HfZrO4 in Pc, Cr on Hf's site, polar orthorhombic phase, Hf and Zr in alternate (001) planes, charge -1, spin 3/2, about C1 symmetry, nucleus: Zr with 7 O at 2.04 to 2.27 Å, 3.36 Å from the atom with the most spin by DD-PBE0 on HSE06 geometries (remark: hardly checked against measurements for such a metal; the isotropic part is numerically unsure by about 3 MHz; the isotropic part lacks core polarization) -> isotropic ⁹¹Zr hyperfine coupling a -2.56 MHz
monoclinic zirconium dioxide in P2_1/c, No. 14, niobium substitutional on zirconium adjacent to a nitrogen substitutional on oxygen, charge -1, spin 1/2, on the O site with 4 Zr at a mean 2.21 Å, about C1 symmetry, nucleus: Zr with 6 O at 2.07 to 2.31 Å and 1 N at 2.19 Å, 3.34 Å from the atom with the most spin by DD-PBE0 on HSE06 geometries (remark: hardly checked against measurements for such a metal; the isotropic part is numerically unsure by about 3 MHz; the isotropic part lacks core polarization) -> isotropic ⁹¹Zr hyperfine coupling a -4.64 MHz